Simulation summary

When monoclinic GaAl2As3 in Pm, monoclinic is calculated with DD-RSH-CAM, the calculated largest eigenvalue gap in the neighborhood of the Fermi level is 2.059 eV and the calculated HOMO-LUMO energy gap ΔEHL is 2.059 eV. We ran HISS on Sb substituting for P in GaPO2S2 in P1 (1 in 6) and found that its calculated largest eigenvalue gap in the neighborhood of the Fermi level is 4.029 eV and its calculated HOMO-LUMO energy gap ΔEHL is 4.029 eV. When In5GaP4As2 in P3m1 is calculated with HSE, the calculated largest eigenvalue gap in the neighborhood of the Fermi level is 0.963 eV and the calculated HOMO-LUMO energy gap ΔEHL is 0.963 eV. We ran HISS on monoclinic La2WO6 in P21/c, monoclinic and found that its calculated largest eigenvalue gap in the neighborhood of the Fermi level is 5.528 eV and its calculated HOMO-LUMO energy gap ΔEHL is 5.528 eV. We ran r²SCAN on a Tl substitutional on In (site 2 of 2) in rhombohedral CaIn2TiO6 in R3, rhombohedral (on 1 of 14 sublattice sites) and found that its calculated largest eigenvalue gap in the neighborhood of the Fermi level is 2.868 eV and its calculated HOMO-LUMO energy gap ΔEHL is 2.868 eV. We ran HISS on NaLuPd6O8 in Pm-3 and found that its calculated largest eigenvalue gap in the neighborhood of the Fermi level is 1.622 eV and its calculated HOMO-LUMO energy gap ΔEHL is 1.622 eV. We ran HSE on a B substitutional on Si (next to 1 Ge and 3 Si) in tetragonal Ge2Si3 in I41, tetragonal (on 1 of 24 sublattice sites) and found that its calculated largest eigenvalue gap in the neighborhood of the Fermi level is 0.959 eV and its calculated HOMO-LUMO energy gap ΔEHL is 0.000 eV. When a Co substitutional on Au (site 2 of 2) in orthorhombic ScAuO3 in Cmmm, orthorhombic (on 1 of 6 sublattice sites) is calculated with GGA-PBEsol (remark: doubtful), the calculated largest eigenvalue gap in the neighborhood of the Fermi level is 0.348 eV.